DFT (r2SCAN) gives VMnNaO₄ (Cmcm) a ΔHf of -2.38 eV atom⁻¹.

DFT (r2SCAN) gives AuPtV₆ (Pm-3) a ΔHf of -0.30 eV atom⁻¹.

r²SCAN+U predicts that LiMnVO5 (R32) has a ΔHf of -2.16 eV atom⁻¹.

DFT (r2SCAN) predicts that Na₃H₆B (Cc) has a ΔHf of -0.32 eV atom⁻¹.

DFT-PBE gives BaTe₂O₇ (Imma) a ΔHf of -1.30 eV atom⁻¹.

DFT (r2SCAN) gives EuTa2B6 (Immm) a ΔHf of -0.58 eV atom⁻¹.

r²SCAN+rVV10 predicts that AuKSe (Cmcm) has a ΔHf of -0.80 eV atom⁻¹.

DFT (r2SCAN) gives Mg2CuAl3 (P63/mmc) a ΔHf of -0.12 eV atom⁻¹.

PBE0 predicts that Pd₂MnF₆ (P-31m) has a ΔHf of -1.89 eV atom⁻¹.

DFT-PBE gives Gd₃SbO₃ (C2/m) a ΔHf of -2.80 eV atom⁻¹.

DFT (r2SCAN) gives Pt₂IrTbGe₄ (C2/m) a ΔHf of -0.62 eV atom⁻¹.

DFT (r2SCAN) gives SnPbTh₆C₂ (Fm-3m) a ΔHf of -0.41 eV atom⁻¹.

PBE+U predicts that iron vanadate (I-4) has a ΔHf of -2.10 eV atom⁻¹. When FeVO4 (P-1) is measured, the formation enthalpy is -277.72 kcal/mol (298 K).

DFT (r2SCAN) gives Ni₃Rb₄Cl₁₀ (I4/mmm) a ΔHf of -1.62 eV atom⁻¹.

DFT (r2SCAN) predicts that lead(II) arsenate (C2) has a ΔHf of -1.45 eV atom⁻¹. As measured, Pb3(AsO4)2 (P21/c) has a formation enthalpy of -1780.2 kJ/mol (298 K).

DFT-PBEsol gives PtLaP (P-6m2) a ΔHf of -1.41 eV atom⁻¹.